Calculated properties

Compound  Space group  Case  Functional  Remark  Result
ordered In0.5Ga0.5As  P3m1, no. 156  biaxially strained by -0.75% in the (11-20) plane  r²SCAN  -  lowest ω_opt(Γ) (< 0 if imaginary) 48.69 1/cm
V3CoNa2O8  R3c, no. 161  -  r²SCAN  -  net magnetization 0.00 μB per atom
V6O13  C2/m  -1.5% biaxial strain in the (001) plane, other dimensions held  GGA-PBE  -  nearest-neighbor distance averaged over all atoms 1.749 Å; shortest O–neighbor distance in the first coordination shell 1.640 Å; largest O–ligand distance in the first coordination shell 2.071 Å
CoSrOS  Pmmm, no. 47  -  GGA-PBE  doubtful  net magnetization 0.55 μB per atom